According to PBE+D3(BJ), W3MoS4Se4 (Cm) (+0.8% biaxial strain in the (100) plane) has a hole mass (harmonic mean over directions) of 0.742 m_e, an energy relative to the unstrained cell of 1.787 meV/atom and a mean in-plane stress, positive in tension of 2.012 GPa.

According to rev-vdW-DF2, KCO₂ (C2/m, No. 12) (remark: doubtful) has a hole mass (harmonic mean over directions) of 4.059 m_e.

According to DFT (r2SCAN), KNaI2 (R-3m) has a hole mass (harmonic mean over directions) of 1.004 m_e.

At the DFT (LDA) level, ordered W₀.₅Mo₀.₅S₀.₇₅Se₁.₂₅ (Pm, No. 6) shows a hole mass (harmonic mean over directions) of 0.854 m_e.

Measurements on AlAs (F-43m) find a shear modulus of 44 GPa and a Young's modulus of 116 GPa. According to DFT (r2SCAN), WZ AlAs has a hole mass (harmonic mean over directions) of 0.328 m_e, a shear modulus (Hill average) of 44.02 GPa, a Young's modulus (Hill average) of 110.8 GPa, an elastic constant C11 of 141.1 GPa and an elastic constant C12 of 51.37 GPa.

At the GLLB-SC level, the gallium aluminum phosphide Ga₅AlP₆ (P3m1, No. 156) (+1% uniaxial strain along [1-100]) shows a hole mass (harmonic mean over directions) of 0.308 m_e.

At the WC level, TiSi₂O₆ (C2, No. 5) (on the lattice of Si2GeO6) shows a hole mass (harmonic mean over directions) of 2.021 m_e.

At the DFT (LDA) level, ordered MoSe₁.₅Te₀.₅ (P3m1, No. 156) (-0.5% biaxial strain in the (0001) plane) shows a hole mass (harmonic mean over directions) of 1.076 m_e.